DFT results

| Formula | Symmetry | Functional | Result |
|---|---|---|---|
| Rh3InPb2 | P-6m2 | PBEsol | spin polarization of the current (negative for minority spin) 0.0 %; ħω_p,max − ħω_p,min 4.16 eV |
| Y₄C₂I₅ | C2/m, #12 | r²SCAN+rVV10 | spin polarization of the current (negative for minority spin) 0.0 %; √⟨v_F²⟩ 4.34 10⁵ m/s; minimum plasma energy ħω_p over all directions 0.51 eV; ρ0λ 79.2 10⁻¹⁶ Ω m²; resistivity–mean free path product along the most favorable axis 30.8 10⁻¹⁶ Ω m²; ρ0λ along the worst transport axis 734.2 10⁻¹⁶ Ω m² |
| BiPt₂O₄ | I4₁/a, #88 | r2SCAN | spin polarization of the current (negative for minority spin) 0.0 %; minimum plasma energy ħω_p over all directions 0.63 eV; ħω_p (largest principal component) 3.03 eV; ρ0λ 31.6 10⁻¹⁶ Ω m²; resistivity–mean free path product along the most favorable axis 22.6 10⁻¹⁶ Ω m²; ρ0λ along the worst transport axis 155.8 10⁻¹⁶ Ω m² |
| Nb₂BS MAX phase | - | r²SCAN+rVV10 | spin polarization of the current (negative for minority spin) 0.0 %; √⟨v_F²⟩ 6.66 10⁵ m/s; minimum plasma energy ħω_p over all directions 4.56 eV; ρ0λ 13.1 10⁻¹⁶ Ω m²; resistivity–mean free path product along the most favorable axis 11.7 10⁻¹⁶ Ω m²; ρ0λ along the worst transport axis 16.9 10⁻¹⁶ Ω m² |
| RuIr₃B | P3m1, #156 | PBEsol | spin polarization of the current (negative for minority spin) 0.0 % |
| RbAu₃ | P6̄2m, #189 | r2SCAN | spin polarization of the current (negative for minority spin) 0.0 % |
| SrAgSn | P63/mmc | r²SCAN+rVV10 | spin polarization of the current (negative for minority spin) -34 %; √⟨v_F²⟩ 5.67 10⁵ m/s; minimum plasma energy ħω_p over all directions 3.86 eV; ρ0λ 19.0 10⁻¹⁶ Ω m²; resistivity–mean free path product along the most favorable axis 18.0 10⁻¹⁶ Ω m²; ρ0λ along the worst transport axis 21.5 10⁻¹⁶ Ω m² |
| Rh₂Cd₅ | Pbam, #55 | r2SCAN | spin polarization of the current (negative for minority spin) 0.0 %; minimum plasma energy ħω_p over all directions 2.42 eV; ħω_p (largest principal component) 5.53 eV; ρ0λ 19.4 10⁻¹⁶ Ω m²; resistivity–mean free path product along the most favorable axis 11.1 10⁻¹⁶ Ω m²; ρ0λ along the worst transport axis 37.4 10⁻¹⁶ Ω m² |
| NiBi₂Se | R3̄m, #166 | r2SCAN | spin polarization of the current (negative for minority spin) 0.0 %; minimum plasma energy ħω_p over all directions 0.96 eV; ħω_p (largest principal component) 3.77 eV; ρ0λ 28.8 10⁻¹⁶ Ω m²; resistivity–mean free path product along the most favorable axis 20.0 10⁻¹⁶ Ω m²; ρ0λ along the worst transport axis 245.7 10⁻¹⁶ Ω m² |
| Re₂C | P6₃/mmc, #194 | r2SCAN | spin polarization of the current (negative for minority spin) 0.0 %; minimum plasma energy ħω_p over all directions 5.10 eV; ħω_p (largest principal component) 8.07 eV; ρ0λ 11.0 10⁻¹⁶ Ω m²; resistivity–mean free path product along the most favorable axis 6.7 10⁻¹⁶ Ω m²; ρ0λ along the worst transport axis 16.1 10⁻¹⁶ Ω m² |
| Ca₅Hg₃ | I4/mcm, #140 | r2SCAN | spin polarization of the current (negative for minority spin) 0.0 %; minimum plasma energy ħω_p over all directions 2.70 eV; ħω_p (largest principal component) 3.09 eV; ρ0λ 23.6 10⁻¹⁶ Ω m²; resistivity–mean free path product along the most favorable axis 20.6 10⁻¹⁶ Ω m²; ρ0λ along the worst transport axis 25.5 10⁻¹⁶ Ω m² |
| Ti₃Te₄ | P6₃/m, #176 | r²SCAN+rVV10 | spin polarization of the current (negative for minority spin) -6 %; √⟨v_F²⟩ 2.18 10⁵ m/s; minimum plasma energy ħω_p over all directions 0.99 eV; ρ0λ 64.4 10⁻¹⁶ Ω m²; resistivity–mean free path product along the most favorable axis 33.9 10⁻¹⁶ Ω m²; ρ0λ along the worst transport axis 117.3 10⁻¹⁶ Ω m² |
| CrB-type YGe | Cmcm, #63 | r2SCAN | spin polarization of the current (negative for minority spin) 0.0 % |
| TiMo₂ | P3̄m1, #164 | r2SCAN | spin polarization of the current (negative for minority spin) 0.0 %; minimum plasma energy ħω_p over all directions 5.92 eV; ħω_p (largest principal component) 6.09 eV; mean ρλ 6.9 10⁻¹⁶ Ω m²; resistivity–mean free path product along the most favorable axis 6.8 10⁻¹⁶ Ω m²; ρ0λ along the worst transport axis 7.1 10⁻¹⁶ Ω m² |
| ordered Ta₀.₅Nb₀.₅Te₃ | Pm, #6 | r²SCAN+rVV10 | spin polarization of the current (negative for minority spin) 0.0 %; √⟨v_F²⟩ 5.94 10⁵ m/s; minimum plasma energy ħω_p over all directions 0.85 eV; ρ0λ 32.1 10⁻¹⁶ Ω m²; resistivity–mean free path product along the most favorable axis 14.7 10⁻¹⁶ Ω m²; ρ0λ along the worst transport axis 277.0 10⁻¹⁶ Ω m² |
| Ta₂ReTe₂ | I4/mmm, #139 | r²SCAN+rVV10 | spin polarization of the current (negative for minority spin) 0.0 %; √⟨v_F²⟩ 5.06 10⁵ m/s; minimum plasma energy ħω_p over all directions 1.17 eV; ρ0λ 15.5 10⁻¹⁶ Ω m²; resistivity–mean free path product along the most favorable axis 10.8 10⁻¹⁶ Ω m²; ρ0λ along the worst transport axis 128.4 10⁻¹⁶ Ω m² |
| Ba₂SrCrN₃ | P2₁/m, #11 | r²SCAN+rVV10 | spin polarization of the current (negative for minority spin) 0.0 %; √⟨v_F²⟩ 3.24 10⁵ m/s; minimum plasma energy ħω_p over all directions 0.32 eV; ρ0λ 104.0 10⁻¹⁶ Ω m²; resistivity–mean free path product along the most favorable axis 38.0 10⁻¹⁶ Ω m²; max. plasma freq. 2.12 eV |
| LiSrGe₂ | Pnma, #62 | r²SCAN+rVV10 | spin polarization of the current (negative for minority spin) 0.0 %; √⟨v_F²⟩ 4.01 10⁵ m/s; minimum plasma energy ħω_p over all directions 1.84 eV; ρ0λ 30.0 10⁻¹⁶ Ω m²; resistivity–mean free path product along the most favorable axis 17.0 10⁻¹⁶ Ω m²; ρ0λ along the worst transport axis 57.2 10⁻¹⁶ Ω m² |
| Ti₂Nb₃S₂ | I4/mmm, #139 | r2SCAN | spin polarization of the current (negative for minority spin) 0.0 %; minimum plasma energy ħω_p over all directions 1.03 eV; ħω_p (largest principal component) 5.20 eV; ρ0λ 13.5 10⁻¹⁶ Ω m²; resistivity scaling figure of merit ρλ (best axis) 9.2 10⁻¹⁶ Ω m²; ρ0λ along the worst transport axis 184.6 10⁻¹⁶ Ω m² |
| NbPb₄Se₂ | P3m1, #156 | PBEsol | spin polarization of the current (negative for minority spin) 0.0 %; ħω_p,max − ħω_p,min 4.82 eV |
| ScHf₂ZrN₄ | P4/mmm, #123 | r2SCAN | spin polarization of the current (negative for minority spin) 0.0 % |
| Pd3Bi2S2 | C2/m | r²SCAN+rVV10 | spin polarization of the current (negative for minority spin) 0.0 %; √⟨v_F²⟩ 6.05 10⁵ m/s; minimum plasma energy ħω_p over all directions 2.88 eV; ρ0λ 24.9 10⁻¹⁶ Ω m²; resistivity–mean free path product along the most favorable axis 19.1 10⁻¹⁶ Ω m²; ρ0λ along the worst transport axis 37.6 10⁻¹⁶ Ω m² |
| Lu₂Ir₂Ga | Immm, #71 | r²SCAN+rVV10 | spin polarization of the current (negative for minority spin) 0.0 %; √⟨v_F²⟩ 5.29 10⁵ m/s; minimum plasma energy ħω_p over all directions 2.97 eV; ρ0λ 17.9 10⁻¹⁶ Ω m²; resistivity–mean free path product along the most favorable axis 10.5 10⁻¹⁶ Ω m²; ρ0λ along the worst transport axis 28.2 10⁻¹⁶ Ω m² |
| Y₇Ru₂N₄ | I4/mmm, #139 | r²SCAN+rVV10 | spin polarization of the current (negative for minority spin) 0.0 %; √⟨v_F²⟩ 5.18 10⁵ m/s; minimum plasma energy ħω_p over all directions 0.91 eV; ρ0λ 22.5 10⁻¹⁶ Ω m²; resistivity–mean free path product along the most favorable axis 15.5 10⁻¹⁶ Ω m²; ρ0λ along the worst transport axis 212.3 10⁻¹⁶ Ω m² |
| InTi₄N₃ | R3̄m, #166 | r2SCAN | spin polarization of the current (negative for minority spin) 0.0 %; minimum plasma energy ħω_p over all directions 2.09 eV; ħω_p (largest principal component) 2.82 eV; ρ0λ 23.8 10⁻¹⁶ Ω m²; resistivity–mean free path product along the most favorable axis 21.0 10⁻¹⁶ Ω m²; ρ0λ along the worst transport axis 32.1 10⁻¹⁶ Ω m² |
| Ti₂CSb₂ | P3̄m1, #164 | r²SCAN+rVV10 | spin polarization of the current (negative for minority spin) 0.0 %; √⟨v_F²⟩ 6.67 10⁵ m/s; minimum plasma energy ħω_p over all directions 1.12 eV; ρ0λ 14.8 10⁻¹⁶ Ω m²; resistivity–mean free path product along the most favorable axis 10.2 10⁻¹⁶ Ω m²; ρ0λ along the worst transport axis 166.8 10⁻¹⁶ Ω m² |
| Zr₂HIBr₅ | Pm, #6 | r2SCAN | spin polarization of the current (negative for minority spin) 0.0 %; minimum plasma energy ħω_p over all directions 0.17 eV; largest r2SCAN plasma frequency ωp over all directions 3.04 eV; ρ0λ 81.6 10⁻¹⁶ Ω m²; resistivity–mean free path product along the most favorable axis 27.4 10⁻¹⁶ Ω m²; √⟨v_F²⟩ 5.15 10⁵ m/s |
| Ca₃Ga₅ | Cmcm, #63 | r2SCAN | spin polarization of the current (negative for minority spin) 0.0 %; minimum plasma energy ħω_p over all directions 2.02 eV; ħω_p (largest principal component) 3.87 eV; ρ0λ 33.0 10⁻¹⁶ Ω m²; resistivity–mean free path product along the most favorable axis 18.9 10⁻¹⁶ Ω m²; ρ0λ along the worst transport axis 64.3 10⁻¹⁶ Ω m² |
| LiYGe | P6̄2m, #189 | r2SCAN | spin polarization of the current (negative for minority spin) 0.0 % |
| W₂Re₂Al₁₁ | P1̄, #2 | r2SCAN | spin polarization of the current (negative for minority spin) 0.0 %; minimum plasma energy ħω_p over all directions 1.26 eV; ħω_p (largest principal component) 2.61 eV; ρ0λ 59.0 10⁻¹⁶ Ω m²; resistivity–mean free path product along the most favorable axis 35.6 10⁻¹⁶ Ω m²; ρ0λ along the worst transport axis 104.0 10⁻¹⁶ Ω m² |
| NaAl₅Ge | Cmcm, #63 | r²SCAN+rVV10 | spin polarization of the current (negative for minority spin) 0.0 %; √⟨v_F²⟩ 11.24 10⁵ m/s; minimum plasma energy ħω_p over all directions 0.76 eV; ρ0λ 12.4 10⁻¹⁶ Ω m²; resistivity–mean free path product along the most favorable axis 7.9 10⁻¹⁶ Ω m²; ρ0λ along the worst transport axis 714.2 10⁻¹⁶ Ω m² |
| Ca₅Au₂Cd | I4/mcm, #140 | r²SCAN+rVV10 | spin polarization of the current (negative for minority spin) 0.0 %; √⟨v_F²⟩ 4.08 10⁵ m/s; minimum plasma energy ħω_p over all directions 2.93 eV; ρ0λ 21.4 10⁻¹⁶ Ω m²; resistivity–mean free path product along the most favorable axis 20.2 10⁻¹⁶ Ω m²; ρ0λ along the worst transport axis 24.1 10⁻¹⁶ Ω m² |